First-principles data

formula & space group & theory & result \\
\hline
C$_{20}$H$_{22}$O$_4$ & C2 & r²SCAN+rVV10 & m$_e$* along b 5.8 m_0; electron effective mass along a 6.4 m_0 \\
AlInTe$_4$Zn & I-4 & r²SCAN+rVV10 & electron effective mass in the ab plane 0.35 m_0; electron m* (∥ c) 0.61 m_0 \\